hybrid DFT (HSE06) gives LiZrCu4 (space group No. 216) (sheared by +4.5% between the [110] and [001] axes) a theoretical VBM–CBM gap of 0.00 eV.